When Bi substituting for Hf in SrPbHf2O6 (space group Amm2) (1 in 6) is calculated with PBEsol (remark: doubtful), the total spin moment per cell is 0.500 μB and the maximum local spin moment is 0.077 μB.